When a BiOCl/SnS van der Waals heterostructure is calculated with r2SCAN+rVV10 with HSE06 band edges (remark: this method failed a lab check: barrier for holes), the valence band offset E_v(bottom layer) − E_v(top layer) is 3.07 eV.

When P-62m Pd2Si(0001) on P63cm GdInO3(11-20) is calculated with r2SCAN+rVV10 with HSE06 band edges (remark: this method failed a lab check: a barrier's change between two metals on one substrate; 4f levels left out), the n-type Schottky barrier is 0.546 eV and the p-type Schottky barrier is 2.99 eV.

We ran r2SCAN+rVV10 on Pbcn W2C(111) on I4/mmm Ca2ZnN2(001) and found that its d_min (film–substrate) is 1.82 Å and its interface dipole potential step ΔV is 2.83 eV.

When Cu (110) [Fm-3m] deposited on Na3OCl (110) [Pm-3m] is calculated with r2SCAN+rVV10 (remark: this method failed a lab check: work of separation), the interface separation energy is 1.12 J/m^2.

We ran r2SCAN+rVV10 on I-42d CuGaSe2(110) on R-3c LaAlO3(11-20), fit 2 and found that its interface separation energy is 1.22 J/m^2, its d_min (film–substrate) is 1.89 Å and its interface dipole potential step ΔV is 1.37 eV.

When I4/mmm Na2HgO2(001) on Fm-3m Cs2PbCl6(100) is calculated with r2SCAN+rVV10 with HSE06 band edges, the valence band offset E_v(film) − E_v(substrate) is 1.48 eV and the conduction band offset E_c(film) − E_c(substrate) is 1.84 eV.

When the β-Ga2O3/β-Al0.75Ga1.25O3 heterojunction on β-Al0.75Ga1.25O3(010) is calculated with a dielectric-dependent hybrid + SOC, the conduction band offset E_c(second layer) − E_c(first layer) is 0.800 eV, the calculated energy gap of the first layer is 5.20 eV and the calculated energy gap of the second layer is 5.97 eV.

We ran r2SCAN+rVV10 on P21/m ZrSe3(101) on I-4 ZnIn2Se4(100) and found that its interface separation energy is 0.435 J/m^2, its d_min (film–substrate) is 2.69 Å and its interface dipole potential step ΔV is -0.516 eV.